Simulation summary

Ba7PbMn6O20 [Cm], temperature: 300
functional: hybrid DFT (HSE06)
share of the heat-carrying phonons' scattering that is by four-phonon collisions at 300 K by the Boltzmann equation in HSE06: 14.9 %
free path beyond which half of the heat is carried at 300 K by the Boltzmann equation in HSE06: 4.7 nm